Calculated properties

In2Ga2AsSbP2 (space group Pm) by HSE06 (remark: without LO-TO splitting) => highest phonon wavenumber at q = 0 (without LO–TO splitting) 358 1/cm
Al₄P₄SZn (space group #160), lattice fixed to that of ZnGa₄P₄S by MACE-MPA-0 (machine-learned potential) (remark: without LO-TO splitting) => highest phonon wavenumber at q = 0 (without LO–TO splitting) 433 1/cm